Sr2Mg3GaSn4 [P-4m2], neutral Sn vacancy (site 3 of 3), 30-atom cell; DFT (r2SCAN); mean outward shift of the defect site's first shell of neighbours: -0.567 Å; largest shift of a host atom: 1.251 Å